Computed values

K2Cu3(SeO3)4 (space group P-1, no. 2) by r2SCAN -> modulus of rigidity 17.2 GPa, modulus of elasticity in tension 42.8 GPa, Poisson ratio (ν) 0.25, volumetric mass density 4.18 g/cm^3, bulk modulus under hydrostatic loading 23.0 GPa, universal anisotropy 3.0
RbTl2F3 (space group Pmc21) by r2SCAN+rVV10 shifted to the HSE06 gap -> RI (long-wavelength limit) 1.98, clamped-ion dielectric permittivity ε(∞) 3.90, index of refraction n for 589 nm light 2.07, Δn (long-wavelength limit) 0.079, optical birefringence at 589 nm 0.099, constringence 14